[HSE06 on r2SCAN+rVV10 geometries] antipolar orthorhombic (Pbca) HfO2 co-doped with 6.25 cat.% La and 3.12 cat.% W, unstressed, disorder represented by a single Hf29La2WO64 quasirandom cell (remark: not checked against measurements): energy above the polar orthorhombic phase (Pca2_1) = -11.9 meV per formula unit
[r2SCAN+rVV10] Cr-doped tetragonal (P42/nmc) ZrO2 with Cr on 6.25% of cation sites and compensating vacancies on 1.56% of O sites, unstressed, disorder represented by a single Zr30Cr2O63 quasirandom cell (remark: this method missed its lab check): energy above the polar orthorhombic phase (Pca2_1) = 24.9 meV per formula unit
[HSE06 on r2SCAN+rVV10 geometries] HfO2 in the tetragonal P42/nmc phase with 6.25% lanthanum and 3.12% molybdenum substitution on the cation sublattice, unstressed, disorder represented by a single Hf29La2MoO64 quasirandom cell (remark: the same calculation in r2SCAN+rVV10 missed its lab check; the tetragonal cell is distorted, and is tetragonal only on average): energy above the polar orthorhombic phase (Pca2_1) = 23.2 meV per formula unit
[DFT-LDA] 6.25 cat.% Ce-doped tetragonal HfO2 (P42/nmc), dopants filling adjacent cation planes in turn normal to the polar-phase c axis, relaxed lattice, Hf30Ce2O64 simulation cell (remark: the same calculation in r2SCAN+rVV10 missed its lab check): energy above the polar orthorhombic phase (Pca2_1) = 48.4 meV per formula unit
[GGA-PBEsol] Mo:ZrO2, monoclinic P21/c, with Mo on 12.5% and compensating vacancies on 6.25% of the cation sites, unstressed, disorder represented by a single Zr26Mo4O64 quasirandom cell (remark: not checked against measurements): energy above the polar orthorhombic phase (Pca2_1) = -49.2 meV per formula unit
[r2SCAN meta-GGA] tetragonal (P42/nmc) Hf0.5Zr0.5O2 co-doped with La on 6.25% and Ge on 3.12% of the cation sites, with compensating vacancies on 1.56% of the O sites, unstressed, disorder represented by a single Zr15Hf14La2GeO63 quasirandom cell (remark: the same calculation in r2SCAN+rVV10 missed its lab check): energy above the polar orthorhombic phase (Pca2_1) = -10.1 meV per formula unit
[HSE06 on r2SCAN+rVV10 geometries] tetragonal (P42/nmc) ZrO2 co-doped with La on 6.25% and Ga on 6.25% of the cation sites, with compensating vacancies on 3.12% of the O sites, unstressed, disorder represented by a single Zr28La2Ga2O62 quasirandom cell (remark: the same calculation in r2SCAN+rVV10 missed its lab check; the polar phase is strongly distorted): energy above the polar orthorhombic phase (Pca2_1) = -30.9 meV per formula unit
[r2SCAN+rVV10] centrosymmetric orthorhombic (Pbcn) HfO2 with Y dopants on 12.5% and Nb dopants on 12.5% of the metal sites, unstressed, disorder represented by a single Hf24Y4Nb4O64 quasirandom cell (remark: not checked against measurements): energy above the polar orthorhombic phase (Pca2_1) = 51.3 meV per formula unit